Computed values

compound; system; method; remark; shortest O(adsorbate)-Y(surface) bond length [angstrom]; shortest H···O hydrogen-bond distance in O-H···O, adsorbate as donor [angstrom]; largest adsorption-induced change in O-H bond length [angstrom]; largest adsorption-induced change in C-O bond length [angstrom]; largest adsorption-induced change in C-H bond length [angstrom]
MeOH adsorbed on hydroxylated bixbyite Y2O3(111), with 3.1 bridging OH per nm²; coverage 0.52 per nm², intact; r2SCAN+rVV10; a bond of the surface opens; 2.39; 1.52; 0.065; 0.004; 0.002